First-principles data

dissociation of adsorbed CH2CHCCH into adsorbed CHCHCCH and H on Rh(211) by harmonic transition-state theory on r2SCAN+rVV10//rev-vdW-DF2 (remark: the same calculation in rev-vdW-DF2 missed its lab check on barriers; the slab's lower magnetic state isn't used) -> log10(k_1/s⁻¹), forward step, T = 200 °C 8.1, log10(k_1/s⁻¹), forward step, T = 300 °C 9.0, log10(k_1/s⁻¹), forward step, T = 400 °C 9.7, base-10 logarithm of the per-site reverse rate constant in s⁻¹ at 300 °C and unit coverages 6.4, log10 of the reaction probability per incident gas molecule at 300 °C 0.0
SiCH3* -> CH3* + Si* on CoSi2(111) with Si termination by harmonic transition-state theory on RPBE//rev-vdW-DF2 -> log10(k_1/s⁻¹), forward step, T = 200 °C -5.9, log10(k_1/s⁻¹), forward step, T = 300 °C -2.7, log10(k_1/s⁻¹), forward step, T = 400 °C -0.4, base-10 logarithm of the per-site reverse rate constant in s⁻¹ at 300 °C and unit coverages 2.1
acac-release step SiH2OC(CH3)(CHC(CH3)(O))* ⟶ acac* + SiH2* at the Mo(321) surface, acac: acetylacetonate by harmonic transition-state theory on r2SCAN+rVV10//rev-vdW-DF2 (remark: the same calculation in rev-vdW-DF2 missed its lab check on barriers) -> log10(k_1/s⁻¹), forward step, T = 200 °C 5.9, log10(k_1/s⁻¹), forward step, T = 300 °C 7.3, log10(k_1/s⁻¹), forward step, T = 400 °C 8.3, base-10 logarithm of the per-site reverse rate constant in s⁻¹ at 300 °C and unit coverages 1.6
reaction Ru(cymene)(chd)* → Ru(cyclo[C(CH(CH3)2)CHCHC(CH2)CHCH])(chd)* + H* on Ru(0001) precovered with 10.1 H per nm², 1.59 nm² cell, chd: 1,3-cyclohexadiene, cymene: p-cymene by harmonic transition-state theory on optB88-vdW//rev-vdW-DF2 (remark: the same calculation in rev-vdW-DF2 missed its lab check on clean surfaces' barriers; the search may have missed a lower arrangement of the layer; may be too fast, as any rise to the separated fragments isn't counted) -> log10(k_1/s⁻¹), forward step, T = 200 °C 9.4, log10(k_1/s⁻¹), forward step, T = 300 °C 10.0, log10(k_1/s⁻¹), forward step, T = 400 °C 10.5
decomposition step of surface-bound cyclic C(CH)CCHCHCH to cyclic C(C)CCHCHCH plus adsorbed H on Al/Sc-terminated Al3Sc(111) by harmonic transition-state theory on optB88-vdW//rev-vdW-DF2 (remark: the same calculation in rev-vdW-DF2 missed its lab check on barriers) -> log10(k_1/s⁻¹), forward step, T = 200 °C 0.5, log10(k_1/s⁻¹), forward step, T = 300 °C 2.7, log10(k_1/s⁻¹), forward step, T = 400 °C 4.3, base-10 logarithm of the per-site reverse rate constant in s⁻¹ at 300 °C and unit coverages 6.5
elementary step Al(CH3)F* → AlF* + CH3* on NiAl(110) with mixed Al/Ni termination by harmonic transition-state theory on optB88-vdW//rev-vdW-DF2 (remark: the same calculation in rev-vdW-DF2 missed its lab check on barriers) -> log10(k_1/s⁻¹), forward step, T = 200 °C 2.3, log10(k_1/s⁻¹), forward step, T = 300 °C 4.1, log10(k_1/s⁻¹), forward step, T = 400 °C 5.3, base-10 logarithm of the per-site reverse rate constant in s⁻¹ at 300 °C and unit coverages 12.0
reaction CH2* → CH* + H* on Ir(111) precovered with 7.8 CH per nm², surface cell area 1.03 nm² by harmonic transition-state theory on rev-vdW-DF2 (remark: this method missed its lab check on clean surfaces' barriers) -> log10(k_1/s⁻¹), forward step, T = 200 °C 11.2, log10(k_1/s⁻¹), forward step, T = 300 °C 11.5, log10(k_1/s⁻¹), forward step, T = 400 °C 11.8, base-10 logarithm of the per-site reverse rate constant in s⁻¹ at 300 °C and unit coverages 8.5
CH3N* → CH3* + N* on the Si-terminated NiSi2(111) surface by harmonic transition-state theory on optB88-vdW//rev-vdW-DF2 (remark: the same calculation in rev-vdW-DF2 missed its lab check on barriers) -> log10(k_1/s⁻¹), forward step, T = 200 °C -6.8, log10(k_1/s⁻¹), forward step, T = 300 °C -3.2, log10(k_1/s⁻¹), forward step, T = 400 °C -0.6, base-10 logarithm of the per-site reverse rate constant in s⁻¹ at 300 °C and unit coverages -6.2
SiCl2(ads) → SiCl(ads) + Cl(ads) on TiSi2(111) (C54 phase, Si termination, Si precoverage 17.6 nm⁻²), surface cell area 1.36 nm² by harmonic transition-state theory on r2SCAN+rVV10//rev-vdW-DF2 (remark: the same calculation in rev-vdW-DF2 missed its lab check on clean surfaces' barriers; the surface itself rearranges; the layer rearranges into a lower form than its reference; the layer has a lower arrangement that the search missed; the search may have missed a lower arrangement of the layer) -> log10(k_1/s⁻¹), forward step, T = 200 °C 3.6, log10(k_1/s⁻¹), forward step, T = 300 °C 5.2, log10(k_1/s⁻¹), forward step, T = 400 °C 6.4
the reaction AlH(N(CH3)2)* → AlH* + N(CH3)2* on Al-terminated Al3Ti(110) by harmonic transition-state theory on RPBE//rev-vdW-DF2 -> log10(k_1/s⁻¹), forward step, T = 200 °C 5.3, log10(k_1/s⁻¹), forward step, T = 300 °C 6.8, log10(k_1/s⁻¹), forward step, T = 400 °C 7.8, base-10 logarithm of the per-site reverse rate constant in s⁻¹ at 300 °C and unit coverages 8.9
dissociation of adsorbed Al(CH3)3 into adsorbed Al(CH3)2 and CH3 on the Al-terminated Al3Ta(110) surface by harmonic transition-state theory on rev-vdW-DF2 (remark: this method missed its lab check on barriers; the saddle is mainly another motion than the bond's breaking) -> log10(k_1/s⁻¹), forward step, T = 200 °C 9.4, log10(k_1/s⁻¹), forward step, T = 300 °C 10.0, log10(k_1/s⁻¹), forward step, T = 400 °C 10.4, base-10 logarithm of the per-site reverse rate constant in s⁻¹ at 300 °C and unit coverages 9.9, log10 of the reaction probability per incident gas molecule at 300 °C 0.0
bond scission in MoO2(NH)Cl2* to give MoO2Cl2* and NH* on a β-Mo2N(001) slab terminated by Mo and N atoms by harmonic transition-state theory on rev-vdW-DF2 (remark: this method missed its lab check on barriers) -> log10(k_1/s⁻¹), forward step, T = 200 °C -1.0, log10(k_1/s⁻¹), forward step, T = 300 °C 1.4, log10(k_1/s⁻¹), forward step, T = 400 °C 3.1, base-10 logarithm of the per-site reverse rate constant in s⁻¹ at 300 °C and unit coverages -10.7